DFT results

Q: What does r2SCAN+rVV10 give for GaN constrained to the flat-layered hexagonal structure and containing 6.25% Mg on a cation basis plus compensating V_N on 2.08% of the N sublattice (fully relaxed, single Ga45Mg3N47 SQS) (remark: not checked against measurements)?
A: The lattice constant a is 3.334 Å and the lattice constant c is 4.622 Å.

Task: estimate the r²SCAN result for an O atom (bonded to 2 In and 1 Ga; 3.70 Å from the defect) at an O vacancy holding two H (charge 0; as two H on metals; the missing O was bonded to 1 Ga and 3 Zn; nearest metals Zn at 1.7 Å, Zn at 1.9 Å, Zn at 1.9 Å, Ga at 2.4 Å and In at 3.5 Å) in amorphous In-Ga-Zn oxide (In:Ga:Zn = 1:2:1) (remark: not checked against measurements; a learned potential made the glass; includes a lasting rearrangement of the glass; with the core hole its sign may differ).
Answer: initial-state O 1s binding-energy shift (relative to its element's mean in the defect-free film) -0.53 eV and initial-state O 1s binding-energy shift (relative to the same atom without the defect) -0.41 eV

Q: What does ωB97M-V//ωB97X-D3(BJ) give for gaseous TiOI (name: iodooxotitanium) (remark: not checked against measurements)?
A: The adiabatic electron affinity is 1.53 eV.

Task: estimate the r2SCAN ΔSCF on HSE06 geometries result for the mean line of the regular Si atoms inside the amorphous SiO2 in a stack of m-ZrO2(001)/a-SiO2 heterostructure (remark: one small model of the interface).
Answer: core-level Si 2p binding energy (from the valence band maximum of monoclinic ZrO2, calibrated to one measured line) 100.93 eV

Task: estimate the PBEsol result for LaMgAg in P-62m (r2SCAN structure).
Answer: ballistic conductance per area (across the (0001) plane) 0.550 ×10¹⁵ S/m², ballistic conductance per area (across the (10-10) plane) 0.370 ×10¹⁵ S/m², ballistic conductance per area (across the (11-20) plane) 0.376 ×10¹⁵ S/m² and ballistic conductance per area (across the (10-11) plane) 0.516 ×10¹⁵ S/m²

Task: estimate the HSE06 ΔSCF on r2SCAN+rVV10 geometries result for an F atom (bonded to Hf, and to Hf of the surface; one of 2 alike) of intact adsorbed HfF4 on hydroxyl-covered monoclinic HfO2(-111) with OH densities of 2.3 nm⁻² (terminal) and 2.3 nm⁻² (bridging) (θ = 0.76 nm⁻²) (remark: its lab check passed, but had no case like this).
Answer: core-level F 1s binding energy (from the vacuum level of the adsorbate-free surface, calibrated to one measured line) 690.51 eV

Task: estimate the r2SCAN + defect scattering theory result for a gallium-on-aluminum substitution (GaAl) in scandium trialuminide in Pm-3m (remark: not checked against measurements).
Answer: residual resistivity in the dilute limit 0.233 μΩ cm per at.%

Task: estimate the r2SCAN-D4//ωB97X-D3(BJ) result for gaseous IrBr (name: iridium monobromide) (remark: not checked against measurements; includes a large, rough spin-orbit shift; a ground state's spin is unsure).
Answer: adiabatic electron affinity 2.03 eV and anion vertical detachment energy 2.25 eV

Q: What does B2GP-PLYP-D3(BJ)//ωB97X-D3(BJ) give for the gas-phase ion-pair formation e⁻ + SeH(vinyl) → SeH⁻ + C2H3⁺ + e⁻ (remark: not checked against measurements)?
A: The thermochemical threshold energy at 0 K is 9.58 eV.

Task: estimate the scalar-relativistic PBE0 result for an isolated neutral Ca–Tl atom pair (lowest state found, E(AB) − E(A) − E(B)) (remark: not checked against measurements; lacks spin-orbit coupling, which matters here).
Answer: interaction energy (1 Å apart) 182.0 eV, interaction energy (1.1 Å apart) 121.8 eV, interaction energy (1.2 Å apart) 82.97 eV, interaction energy (1.3 Å apart) 57.34 eV, interaction energy (1.4 Å apart) 40.03 eV and interaction energy (1.5 Å apart) 28.06 eV

Task: estimate the r2SCAN+rVV10 on rescaled PBEsol geometries result for the step running along the [001] direction on the (110) facet of molybdenum in Im-3m (obtained from the unreconstructed stepped (310) surface with single-layer steps and 4.4 Å terraces) (remark: this method missed its lab check).
Answer: step formation energy per period 689 meV and step formation energy per length 218.8 meV/Å

Task: estimate the HSE06 result for missing O atom near the interface of a GeO2 film on Ge(001) (at a depth of 0.1 Å in amorphous GeO2 from interface 2, 2-fold coordinated by Ge) (remark: one site in one model; one charge is only metastable; this method missed its lab check; includes rebonding).
Answer: mass-weighted displacement ΔQ between the charge states (0/-2) 16.3 amu^½ Å

Task: estimate the a collision-limit estimate on r2SCAN-D4//PBE0-D3(BJ) result for the gas-phase reaction Co(acac)(CO)2 → Co(CO)2 + acac (acac: acetylacetonato) (remark: not checked against measurements; a ground state's spin is unsure).
Answer: log10 of an upper bound on the high-pressure rate constant in s⁻¹ (200 °C) -21.3, log10 of an upper bound on the high-pressure rate constant in s⁻¹ (300 °C) -14.3 and log10 of an upper bound on the high-pressure rate constant in s⁻¹ (400 °C) -9.3

Q: What does harmonic transition-state theory on RPBE//rev-vdW-DF2 give for cyclo[CCH(O)CHCH2CHCH]* + O* → cyclo[CCH(O)CHCHCHCH]* + OH* on Ir(211)?
A: The log10 of the forward rate constant in s⁻¹ (200 °C, per site at unit coverages) is -0.5, the log10 of the forward rate constant in s⁻¹ (300 °C, per site at unit coverages) is 1.9, the log10 of the forward rate constant in s⁻¹ (400 °C, per site at unit coverages) is 3.6 and the log10 of the backward rate constant in s⁻¹ (300 °C, per site at unit coverages) is -0.7.

Q: What does RPBE//rev-vdW-DF2 give for the surface step NH3* + Cl* → NH2* + HCl* on an Rh(111) slab carrying 4.0 preadsorbed Cl atoms per nm² (lateral cell area: 1.01 nm²) (remark: not checked against measurements; an adsorbed state may be short-lived)?
A: The reaction energy (each species adsorbed separately) is 1.42 eV.

Q: What does PBEsol on HSE06 geometries give for the fluorine-vacancy pair (FO–VGe) in rutile germanium dioxide in P4_2/mnm (charge -2, spin 1/2, about Cs symmetry, nucleus: F with 2 Ge at 1.90 to 1.91 Å, part of the defect, 3.97 Å from the atom with the most spin) (remark: in a test radical the isotropic part was over 25% off the all-electron value)?
A: The isotropic ¹⁹F hyperfine coupling a is -1.40 MHz and the axial ¹⁹F hyperfine coupling b (A∥ = a + 2b) is 0.56 MHz.

Q: What does r²SCAN give for the nearest metal to an H on metal at interstitial H (charge -1) in amorphous gallium zinc oxide with an atomic Ga:Zn ratio of 1:2 (remark: such values missed their lab check; a learned potential made the glass; some sites include a lasting rearrangement of the glass; most sites probably have a lower form)?
A: The size of the quadrupole coupling C_Q of ⁶⁷Zn (mean over 6 sites where that is Zn) is 21.4 MHz, the size of the quadrupole coupling C_Q of ⁶⁷Zn (lowest of 6 sites where that is Zn) is 16.8 MHz, the size of the quadrupole coupling C_Q of ⁶⁷Zn (highest of 6 sites where that is Zn) is 25.6 MHz and the scatter (1σ) of the size of the quadrupole coupling C_Q of ⁶⁷Zn (over 6 sites where that is Zn) is 3.9 MHz.

Task: estimate the HSE06 ΔSCF on r2SCAN+rVV10 geometries result for a surface O atom (bonded to Ge, and to B of the adsorbate; level with the adsorbate-free surface's top heavy atom) beside the adsorbed product of the step O-H* + BCl3 → O-BCl2* + HCl on Ge(100)-(2×1), with one OH and one H on each dimer, and every OH on the same side of the row (coverage 0.78 per nm²) (remark: its lab check passed, but had no case like this; the product may have lower forms).
Answer: core-level O 1s binding energy (from the vacuum level of the adsorbate-free surface, calibrated to one measured line) 536.38 eV

Q: What does r2SCAN-D4//ωB97X-D3(BJ) give for gaseous PCl4 (name: phosphorus tetrachloride) (remark: not checked against measurements)?
A: The vertical ionization energy is 8.86 eV, the adiabatic ionization energy is 7.06 eV, the vertical electron affinity is 2.25 eV, the adiabatic electron affinity is 3.52 eV and the anion vertical detachment energy is 4.32 eV.

Task: estimate the RPBE//PBE0-D3(BJ) result for the gas-phase reaction MoO2I → MoOI + O (remark: not checked against measurements).
Answer: reaction enthalpy at 298 K 638.3 kJ/mol

Task: estimate the HSE06 result for polar Pca2₁ Hf0.5Zr0.5O2 with cation-site V and anion-site N fractions of 12.5% and 6.25% respectively (cell and ions relaxed to zero stress, single Hf14Zr14V4O60N4 SQS cell, single-domain state, 1 along the long axis, 3 along P measured from the fluorite phase) (remark: not checked against measurements; the polar phase is strongly distorted).
Answer: piezoelectric constant e33 -2.23 C/m², piezoelectric constant e31 -3.34 C/m², piezoelectric constant e32 -1.38 C/m², piezoelectric constant e15 -0.62 C/m² and piezoelectric constant e24 0.42 C/m²

Q: What does PBEsol give for wurtzite AlN with 8.33% Ca and 8.33% Hf on the cation sublattice ((0001) thin film under +1% biaxial strain, one quasirandom Al40Ca4Hf4N48 supercell) (remark: not checked against measurements)?
A: The static permittivity perpendicular to c (at fixed strain) is 9.43 and the static permittivity along c (at fixed strain) is 12.12.

Q: What does transition-state theory with Eckart tunneling on ωB97M-V//ωB97X-D3(BJ) give for the gas-phase oxidative addition Pt(acac)2 + SiH4 → PtH(SiH3)(acac)2 (acac: acetylacetonate) (remark: this method missed its lab check on rates; may be far slower at low pressure)?
A: The log10 of the rate constant in cm³ molecule⁻¹ s⁻¹ (100 °C, high-pressure limit) is -27.7, the log10 of the rate constant in cm³ molecule⁻¹ s⁻¹ (200 °C, high-pressure limit) is -24.4, the log10 of the rate constant in cm³ molecule⁻¹ s⁻¹ (300 °C, high-pressure limit) is -22.2 and the log10 of the rate constant in cm³ molecule⁻¹ s⁻¹ (400 °C, high-pressure limit) is -20.7.

Q: What does LAK on r2SCAN geometries give for an O atom (bonded to 2 In and 2 Zn; 3.72 Å from the defect) at interstitial H (charge -1; as a hydroxyl; nearest metals Ga at 2.5 Å, Zn at 2.6 Å, Zn at 2.6 Å, In at 2.6 Å and Zn at 2.7 Å) in amorphous oxide with a metal composition of In:Ga:Zn = 1:1:4 (remark: such values missed their lab check; a learned potential made the glass; it may ionize in a larger cell; metals trap two of the electrons, and in HSE06 such forms are almost never as stable as charge +1)?
A: The quadrupole coupling C_Q of ¹⁷O is -3.03 MHz.